Crystal, Space group, Case, Theory, VBM-referenced binding energy (BE) [eV]
V₂Ni₃O₈, Cmce, O 1s core electrons, HSE06 hybrid DFT, 527.10